Calculated properties

We ran DFT (r2SCAN) on CoIrW₆ in Pm3̄ and found that its density of states within about 0.4 eV of the Fermi level is 0.888 states/eV per atom, its spin polarisation near the Fermi level is -5.61 % and its largest spin moment on one atom is 1.673 μB.

When a neutral Rh-on-Ge antisite (site 1 of 3) in MgLa2Rh3Ge4 in P-4m2 (30-atom cell) is calculated with DFT (r2SCAN), the density of states within about 0.4 eV of the Fermi level is 0.617 states/eV per atom.

When nitrogen incorporated on the carbon sublattice (next to 3 Nb and 3 V) in Ta₂NbV₂C₅ in R3̄m (1 out of 20) is calculated with rev-vdW-DF2 (remark: doubtful: the cells may differ in a second way, such as a distortion that only some of them made, so their differences needn't come from the stated change), the density of states within about 0.4 eV of the Fermi level is 0.384 states/eV per atom.

When phosphorus incorporated on the carbon sublattice in MnYC₂ in P6₃/mmc (1 out of 16) is calculated with DFT-PBEsol, the density of states within about 0.4 eV of the Fermi level is 0.540 states/eV per atom, the spin polarisation near the Fermi level is 11.61 % and the largest spin moment on one atom is 2.067 μB.

When ZnPt₆W in P4/mmm is calculated with DFT (r2SCAN), the density of states within about 0.4 eV of the Fermi level is 0.532 states/eV per atom.

When B substituting for C in HfTa2AlC2 in P63/mmc (1 in 16) is calculated with hybrid DFT (HSE06), the density of states within about 0.4 eV of the Fermi level is 0.225 states/eV per atom.

We ran r2SCAN+D3(BJ)+SOC on a neutral vacant carbon site in Y₅C in R3̄m (24-atom simulation cell) and found that its density of states within about 0.4 eV of the Fermi level is 1.288 states/eV per atom.

When In₃NPSb in Cm is calculated with OFR2, the density of states within about 0.4 eV of the Fermi level is 0.136 states/eV per atom.